Calculations on monoclinic W₂NbCN₂ [Cm] (Cm-ordered, unlike-pair fraction 44%) with PET-OMat-S (machine-learned potential) yield an E_form of -0.39 eV/atom.
Calculations on monoclinic In₃AlGa₂S₃Se₃ [Cm] with LDA (remark: doubtful: it includes the strain energy of another functional's geometry) yield an E_form of -0.57 eV/atom.
Calculations on monoclinic Sc₃In₃AlN₇ [Cm] with PET-MAD-S 1.6 (machine-learned potential) yield an E_form of -1.07 eV/atom.
Calculations on rhombohedral Mg₄Zn₃O₇ [R3̄m] (R3̄m-ordered, unlike-pair fraction 43%) with vdW-DF2 (remark: doubtful: it includes the strain energy of another functional's geometry) yield an E_form of -2.47 eV/atom.
Calculations on orthorhombic ordered AlP₀.₃₇₅As₀.₆₂₅ [Amm2] with SCAN (remark: doubtful: it includes the strain energy of another functional's geometry) yield an E_form of -0.66 eV/atom.
With WC, we obtain for trigonal Pb₃SSe₂ [P3̄m1] (remark: doubtful: it includes the strain energy of another functional's geometry) an E_form of -0.54 eV/atom.
Calculations on orthorhombic Zn₃SiTe [Pmmm] with PBE (remark: doubtful: it includes the strain energy of another functional's geometry) yield an E_form of 0.20 eV/atom.
Calculations on orthorhombic ZnB₄Pb [Pmmm] with optB88-vdW (remark: doubtful: it relaxed to a cell whose proportions differ from the given one's by over 8%) yield an E_form of 0.56 eV/atom.
Calculations on tetragonal SnWO₅ [I4mm] with rSCAN (remark: doubtful: it includes the strain energy of another functional's geometry) yield an E_form of -1.88 eV/atom.
Calculations on monoclinic Mo₄S₄SeTe₃ [Pm] with optB88-vdW (remark: doubtful: it includes the strain energy of another functional's geometry) yield an E_form of -0.66 eV/atom.
Calculations on tetragonal zinc tin nitride (ZnSnN₂) [P4̄m2] with PET-OMat-S (machine-learned potential) yield an E_form of -0.01 eV/atom.
Experiment gives Ni3Al (L1_2, Pm-3m) a formation enthalpy of -37.5 kcal/mol. Calculations on D019 trinickel aluminide with PBEsol yield an E_form of -0.44 eV/atom.
With optB88-vdW, we obtain for PtNi6 [R-3m] (spins ferromagnetic) (remark: doubtful: it includes the strain energy of another functional's geometry) an E_form of 0.04 eV/atom.
Calculations on tetragonal Mg₂ZrSnO₆ [P4/mmm] with MACE-MPA-0 (machine-learned potential) yield an E_form of -2.10 eV/atom.
With LDA, we obtain for trigonal LiBTe₂ [P3m1] an E_form of 0.04 eV/atom.
With TPSS, we obtain for cubic ordered Cd₀.₂₅Zn₀.₇₅O [P4̄3m] (remark: doubtful: it includes the strain energy of another functional's geometry) an E_form of -1.29 eV/atom.